Simulation summary

| compound | case | theory | remark | E_seg (vs. film center, < 0 favorable) [eV per Sc] |
|---|---|---|---|---|
| free-standing wurtzite (P6_3mc) AlN(10-10) slab with 6 cation layers | 3×2 cell, bare, 1 Sc_Al per 92 Å² cell, dopants in the outermost cation layer | r2SCAN+rVV10 | this method missed its lab check | -1.140 |
| a free-standing (101) film of 6 cation layers cut from tetragonal (P42/nmc) ZrO2 | indexed on a 3.6 × 3.6 × 5.2 Å cell, bare, doped with 2 Sc for Zr and 1 O vacancy per 45 Å² cell, dopants in the second cation layer | r2SCAN on r2SCAN+rVV10 geometries | the same calculation in r2SCAN+rVV10 missed its lab check; the doped film is only metastable; the doped film is only metastable with the dopants in the middle; includes a rearrangement of a face with the dopants in the middle | -0.468 |
| a free-standing (110) film of 6 cation layers cut from rutile (P42/mnm) TiO2 | 2×1 cell, bare, doped with 2 Sc for Ti and 1 O vacancy per 38 Å² cell, dopants in the outermost cation layer | r2SCAN on r2SCAN+rVV10 geometries | the same calculation in r2SCAN+rVV10 missed its lab check | -0.321 |